Crystal; Space group; Method; Remark; Hole effective mass (harmonic mean over directions) [m₀]
Ta2O5; I4/mmm; DFT-PBE; doubtful; 1.547